Calculated properties

glassy InGaZnO4, O atom (bonded to 2 Ga and 2 Zn; 3.11 Å from the defect) at an O vacancy holding two H (charge +2; as one H on metal and a hydroxyl; the missing O was bonded to 2 In, 1 Ga and 1 Zn; nearest metals Ga at 2.0 Å, In at 2.2 Å, Zn at 2.5 Å, In at 2.5 Å and Zn at 3.2 Å) by DFT (r2SCAN) (remark: such values missed their lab check; a learned potential made the glass) -> quadrupole coupling C_Q of ¹⁷O -2.26 MHz, field-gradient asymmetry η 0.80